Simulation summary

Calculations on Ti3Ta4W2 (P-1) with r2SCAN meta-GGA yield a μ_0M_s of 0.13 T and a Fermi-level spin polarization of 5 %.
Calculations on HfTi2Zn3 (P-3m1) with r2SCAN meta-GGA yield a magnitude of C_Q(Ti) of 1.17 MHz and a highest-frequency Ti NQR line of 0.251 MHz.
With r2SCAN meta-GGA, we obtain for Ca2FeAgN (P4/mmm) a N_3d(E_F) of Ca in states/(eV·Ca atom) of 0.82, a N_3d(E_F) of Fe in states/(eV·Fe atom) of 0.86, a N_4d(E_F) of Ag in states/(eV·Ag atom) of 0.025 and a N_2p(E_F) of N in states/(eV·N atom) of 0.14.
Calculations on La6RuPdPt2 (R3) with r2SCAN meta-GGA yield a resistivity × MFP, worst axis of 35.1 ×10⁻¹⁶ Ω m².
With r2SCAN meta-GGA, we obtain for SrIrZn2Ga (P4/mmm) a Fermi-level density of states of 0.36 per eV per atom.
With r2SCAN meta-GGA, we obtain for Y2MnNi3P4 (P-4m2) a Ni–P nearest-neighbor distance of 2.25 Å, a Mn–P nearest-neighbor distance of 2.37 Å and an Y–P nearest-neighbor distance of 2.97 Å.
With r2SCAN meta-GGA, we obtain for Pd5SiSb (P4/mmm) an interband contribution to ε_2 at 3 eV of 12 and an interband contribution to ε_2 at 5 eV of 6.4.
With r2SCAN+rVV10, we obtain for C2H10Cl2N2Pt (P4/mnc) a zz component of the N electric-field-gradient tensor in its principal axis system of -3.48 ×10²¹ V/m², a nitrogen electric field gradient (EFG) asymmetry parameter of 0.68, a magnitude of C_Q(N) of 1.72 MHz, a highest-frequency N NQR line of 1.58 MHz, a zz component of the C electric-field-gradient tensor in its principal axis system of 3.36 ×10²¹ V/m² and a carbon electric field gradient (EFG) asymmetry parameter of 0.01.